Computed values

When the reaction SiH4(g) → SiH3* + H* (dissociative adsorption) at the two atoms of one dimer (bare Si and bare Si) on clean Ge(001)-2×1, with its top layer of Si (2.56 nm² cell) is calculated with RPBE//r2SCAN+rVV10 (remark: not checked against measurements), the energy of adsorption before reaction, with negative values for bound states is 0.04 eV and the reaction energy with the separated reactants as the zero of energy, to the product is -1.61 eV.
When the etch step (*Si)2(*SiCl)SiCl + HCl(g) → (*Si)2SiCl2 + *SiHCl (HCl breaking the Si-Si dimer bond; biaxially strained by +2%) on Si(100)-(2×1), with one Cl on each dimer atom (1.23 nm² cell) is calculated with RPBE//r2SCAN+rVV10 (remark: not checked against measurements), the energy change on adsorption of the intact reactant (negative if bound) is 0.04 eV and the product energy minus the sum of the isolated reactant energies is 0.59 eV.
When the reaction O-H* + SiMe3(NHSiMe3) → O-SiMe3* + SiMe3(NH2) (first ligand exchange) on amorphous SiO₂ surface with an OH density of 4.1 nm⁻² (1.45 nm² supercell) is calculated with ωB97M-V//r2SCAN+rVV10 (remark: not checked against measurements; one patch of a glass that a learned potential made), the energy of adsorption before reaction, with negative values for bound states is -1.08 eV, the E_rxn (separated products vs. separated reactants) is -0.81 eV, the ΔE_rxn from the separated reactants to the separated products, at the most favourable site found is -0.87 eV, the reaction energy ΔE, separated reactants → adsorbed products (before desorption) is -1.53 eV and the energy required to desorb the gaseous product is 0.72 eV.
We ran r2SCAN+rVV10 on the etch step (*N)Si(OH)3 + H2O(g) → *NH + Si(OH)4(g) (H2O breaking the last Si-N back bond; once the site has reacted with 2 H2O) on β-Si3N4(0001) with 6.0 NH2 and 6.0 NH per nm² (1.50 nm² cell) (remark: not checked against measurements) and found that its energy of adsorption before the reaction step (negative if bound) is -0.59 eV, its reaction energy at infinite separation of both reactants and products is -0.08 eV, its reaction energy before product desorption, relative to the separated reactants is -1.32 eV and its E_des(product) is 1.24 eV.
We ran RPBE//r2SCAN+rVV10 on the reaction SiHCl3(g) → SiHCl2* + Cl* (dissociative adsorption) at the two atoms of one dimer (bare Si and bare Si) on H-terminated Si(001)-(2×1) apart from the reaction site, with one subsurface C atom directly below the reaction site (2.36 nm² supercell) (remark: not checked against measurements) and found that its energy of adsorption before reaction, with negative values for bound states is 0.21 eV and its reaction energy with the separated reactants as the zero of energy, to the product is -1.61 eV.
When the reaction OH* + MeSO3H → O3SMe* + H2O (surface group's replacement) on hydroxylated m-HfO₂(1̄11) (2.3 terminal OH nm⁻², 2.3 bridging OH nm⁻²) (1.31 nm² supercell) is calculated with RPBE//r2SCAN+rVV10 (remark: not checked against measurements; a more strongly bound state lies off this path), the energy of adsorption before reaction, with negative values for bound states is 0.01 eV.
We ran rev-vdW-DF2//r2SCAN+rVV10 on the etch step CF3I(g) → CF3 (on 1 O and 1 Zr) + I (on 2 Zr) (CF3I breaking its C-I bond) on bare monoclinic ZrO2(-111) (1.33 nm² cell) (remark: not checked against measurements) and found that its energy change on adsorption of the intact reactant (negative if bound) is -0.59 eV and its product energy minus the sum of the isolated reactant energies is -2.54 eV.
When the reaction Si3H8(g) → SiH(SiH3)2* + H* (dissociative adsorption) at neighbouring atoms of two dimers in one row (bare Ge and bare Ge) on clean Ge(001)-2×1 (2.56 nm² cell) is calculated with r2SCAN+rVV10 (remark: not checked against measurements), the energy of adsorption before reaction, with negative values for bound states is -0.75 eV and the reaction energy with the separated reactants as the zero of energy, to the product is -1.75 eV.
We ran HSE06-D3(BJ)//r2SCAN+rVV10 on the reaction O-H* + MoO2Cl2 → O-MoO2Cl* + HCl (first ligand exchange) on OH/H-terminated GaAs(110), with one OH per surface Ga and one H per surface As (1.35 nm² supercell) (remark: not checked against measurements) and found that its energy of adsorption before reaction, with negative values for bound states is -1.38 eV, its E_rxn (separated products vs. separated reactants) is -0.56 eV, its ΔE_rxn from the separated reactants to the separated products, at the most favourable site found is -0.75 eV, its reaction energy ΔE, separated reactants → adsorbed products (before desorption) is -0.78 eV and its energy required to desorb the gaseous product is 0.22 eV.